Computed values

ScGeSbTe₄ (Cmme, no. 67)
functional: SevenNet-0 (machine-learned potential)
G_Hill: 20.18 GPa
VRH-averaged elastic modulus E: 51.64 GPa
highest phonon frequency at q = 0 for the cell used in the calculation: 150.5 cm⁻¹
E − E(I4̄m2 ordering): -13.96 meV per atom
ν (Hill average): 0.279
polycrystalline longitudinal elastic wave velocity v_l: 3.385 km s⁻¹

GdFeCoGe₂ (I4̄m2, no. 119)
functional: SevenNet-l3i5 (machine-learned potential)
G_Hill: 48.60 GPa
VRH-averaged elastic modulus E: 128.6 GPa
c11: 182.7 GPa
c12: 79.39 GPa
c13: 98.38 GPa
c33: 169.2 GPa

Li3As (Fm-3m)
functional: SevenNet-0 (machine-learned potential)
G_Hill: 19.97 GPa
VRH-averaged elastic modulus E: 52.28 GPa
c11: 54.60 GPa
c12: 41.01 GPa
c44: 39.55 GPa

TaMoIr2 (P4/mmm)
functional: MACE-MPA-0 (machine-learned potential)
G_Hill: 136.2 GPa
VRH-averaged elastic modulus E: 356.0 GPa
c11: 531.5 GPa
c12: 158.2 GPa
c13: 220.6 GPa
c33: 504.9 GPa

Al₃PAsSb (Imm2, no. 44)
functional: r2SCAN meta-GGA
G_Hill: 41.88 GPa
VRH-averaged elastic modulus E: 105.3 GPa
ν (Hill average): 0.257
calculated Vickers hardness (empirical relation): 6.324 GPa
polycrystalline longitudinal elastic wave velocity v_l: 6.009 km s⁻¹

TaWRe₂P₄ (Amm2, no. 38)
functional: PET-OMat-S (machine-learned potential)
G_Hill: 111.5 GPa
VRH-averaged elastic modulus E: 285.1 GPa
ν (Hill average): 0.279
polycrystalline longitudinal elastic wave velocity v_l: 5.470 km s⁻¹
polycrystalline shear wave velocity: 3.028 km s⁻¹
Debye temperature from elastic constants: 410.0 K

CoCrO₃ (R32, no. 155)
functional: PET-OMat-S (machine-learned potential)
G_Hill: 117.8 GPa
VRH-averaged elastic modulus E: 296.0 GPa
c11: 350.2 GPa
c12: 128.5 GPa
c13: 138.7 GPa
c33: 309.6 GPa

HfPtS4 (P2/m)
functional: MACE-MPA-0+D3(BJ) (machine-learned potential)
G_Hill: 23.06 GPa
VRH-averaged elastic modulus E: 59.91 GPa
ν (Hill average): 0.299

NiAl₉ (P6̄m2, no. 187)
functional: EAM (force field)
G_Hill: 27.15 GPa
VRH-averaged elastic modulus E: 73.33 GPa
c11: 136.2 GPa
c12: 72.14 GPa
c13: 53.15 GPa
c33: 114.1 GPa

Co₂PdSi₆ (P3̄m1, no. 164)
functional: PET-OMat-S (machine-learned potential)
G_Hill: 45.90 GPa
VRH-averaged elastic modulus E: 124.2 GPa
c11: 206.6 GPa
c12: 109.2 GPa
c13: 113.8 GPa
c33: 180.0 GPa

B2 AgMg (Pm-3m)
functional: MACE-MPA-0 (machine-learned potential)
G_Hill: 23.39 GPa
VRH-averaged elastic modulus E: 61.81 GPa
c11: 70.64 GPa
c12: 51.25 GPa
c44: 41.58 GPa
ν (Hill average): 0.322
expt.: C11 = 84 GPa (B2, single crystal, 298 K), C12 = 59.3 GPa (beta', single crystal, 77 K), C44 = 48 GPa (B2, single crystal, 298 K)

NbMnFe₄ (P6̄m2, no. 187)
functional: SevenNet-l3i5 (machine-learned potential)
G_Hill: 73.83 GPa
VRH-averaged elastic modulus E: 185.6 GPa
c11: 215.8 GPa
c12: 60.60 GPa
c13: 81.90 GPa
c33: 280.2 GPa